Calculated properties

Q: What does r²SCAN give for Dy4 Ge6 Zn5 (Cmc21, no. 36)?
A: The V/N is 19.7 Å³/atom.

Q: What does r²SCAN give for Ca1 K3 O9 Pu2 (P-3m1, no. 164)?
A: The electron DOS effective mass is 3.5 m0, the effective DOS N_c (T = 300 K) is 1.7e+20 cm^-3, the energy separation to the next conduction band of the same spin is 0.12 eV, the opposite-spin CB edge relative to the overall CB minimum is 0.18 eV, the effective mass of holes is 6.6 m0 and the density of states effective mass of holes is 3.9 m0.

Q: What does r²SCAN give for Ga3 Pt1 V12 (Pmmm, no. 47)?
A: The mean atoms-in-molecules (AIM) basin volume for V is 12.0 Å^3, the mean atoms-in-molecules (AIM) basin volume for Pt is 22.3 Å^3 and the mean atoms-in-molecules (AIM) basin volume for Ga is 17.4 Å^3.

Task: estimate the r²SCAN result for In1 Nb1 O6 Sr2 (Fm-3m, no. 225).
Answer: formation enthalpy -2.86 eV per atom

Task: estimate the r²SCAN+SOC result for Ba2Zr6BCl17 (I4/m).
Answer: valence-band spin splitting Δ_v 0.00 meV, spin-splitting coefficient α_VB 0.00 eV Å, spin-orbit-induced spin splitting in the conduction band 0.00 meV and spin-splitting coefficient α for conduction electrons 0.00 eV Å

Q: What does r²SCAN+rVV10 give for Cl5 Mg2 Rb1 (Cmcm, no. 63)?
A: The energy above the convex hull is 52 meV/atom, the cohesive energy per atom is 3.60 eV per atom and the density is 2.69 g/cm^3.

Q: What does r²SCAN give for Al1 Cr8 Ti3 (R3m, no. 160)?
A: The ħω_p is 3.50 eV, the root-mean-square Fermi velocity is 2.86 ×10⁵ m/s, the resistivity–mean free path product (ρλ) is 13.5 ×10⁻¹⁶ Ω m², the smallest intraband plasma frequency is 2.86 eV, the maximum plasma frequency is 3.78 eV and the figure of merit ρλ along the optimal transport axis is 11.7 ×10⁻¹⁶ Ω m².

Q: What does r²SCAN give for ScZr9In2 (P4/mmm)?
A: The lightness (L*) is 80, the colour parameter a* is 4, the CIE 1976 b* coordinate is 3 and the CIELAB chroma is 5.

Task: estimate the r²SCAN+rVV10 result for Au2 Ba1 F12 (P-4m2, no. 115).
Answer: V/N 16.8 Å³/atom

Task: estimate the r²SCAN result for Ag3 Al1 Pd12 (P4/mmm, no. 123).
Answer: Pd 4d orbital occupancy per atom 9.4, band center ε_4d − E_F of occupied Pd states -2.43 eV, Ag 4d orbital occupancy per atom 9.8, band center ε_4d − E_F of occupied Ag states -4.33 eV, Al 3p orbital occupancy per atom 1.9 and band center ε_3p − E_F of occupied Al states -3.98 eV

Task: estimate the r²SCAN+U+rVV10 result for Cl8 Cu1 Mn2 Tl1 (P-3, no. 147).
Answer: magnetization 0.33 T

Task: estimate the r²SCAN+rVV10 result for Bi1 Cl6 K1 (P1, no. 1).
Answer: V/N 28.9 Å³/atom

Q: What does r²SCAN give for MoMnSb (F-43m)?
A: The D(E_F) is 0.18 per eV per atom.

Q: What does r²SCAN give for Np2 O2 Se1 (P-3m1, no. 164)?
A: The V/N is 19.2 Å³/atom.

Q: What does r²SCAN give for MnNi2Ir (P4/mmm)?
A: The mean atoms-in-molecules (AIM) basin volume for Mn is 9.6 Å^3, the mean atoms-in-molecules (AIM) basin volume for Ni is 10.9 Å^3 and the mean atoms-in-molecules (AIM) basin volume for Ir is 17.3 Å^3.

Task: estimate the r²SCAN result for Fe1 Ge1 Mn1 Ru1 (F-43m, no. 216).
Answer: reflectance trough wavelength 550 nm and reflectivity at the dip 49 %

Task: estimate the r²SCAN result for Rh1 Y1 Zn1 (Cmcm, no. 63).
Answer: C11 167 GPa, C12 90.9 GPa, C13 99.3 GPa, C22 166 GPa, C23 75.8 GPa and C33 138 GPa

Q: What does r²SCAN give for Ba1 Cs1 Li1 O7 P2 (P21/c, no. 14)?
A: The EFG V_zz (Cs) is 4.33 ×10²¹ V/m², the EFG asymmetry parameter η at the Cs site is 0.37, the Cs quadrupolar coupling constant C_Q (absolute value) is 0.359 MHz, the position of the highest-frequency peak in the cesium NQR spectrum is 0.076 MHz, the EFG V_zz (Li) is 0.065 ×10²¹ V/m² and the EFG asymmetry parameter η at the Li site is 0.75.

Task: estimate the r²SCAN result for La4 Ni3 Sn8 (Pmm2, no. 25).
Answer: average QTAIM charge of La 1.46 e, average QTAIM charge of Ni -0.62 e and average QTAIM charge of Sn -0.49 e

Task: estimate the r²SCAN result for Bi2 Ni1 Y1 (P4/nmm, no. 129).
Answer: mean atoms-in-molecules (AIM) basin volume for Y 16.9 Å^3, mean atoms-in-molecules (AIM) basin volume for Ni 15.8 Å^3 and mean atoms-in-molecules (AIM) basin volume for Bi 31.8 Å^3

Task: estimate the r²SCAN result for Nb12AuGa3 (Pmmm).
Answer: D(E_F) 1.39 per eV per atom

Task: estimate the r²SCAN result for Ti1 V1 Zn6 (P4/mmm, no. 123).
Answer: formation enthalpy -0.17 eV per atom

Q: What does r²SCAN give for RuO2 (Pbcn)?
A: The D(E_F) is 0.21 per eV per atom.

Q: What does r²SCAN+SOC give for Ge2 K3 Pa1 Se6 (C2/m, no. 12)?
A: The valence-band spin splitting Δ_v is 0.00 meV, the spin-splitting coefficient α_VB is 0.00 eV Å, the spin-orbit-induced spin splitting in the conduction band is 0.00 meV and the spin-splitting coefficient α for conduction electrons is 0.00 eV Å.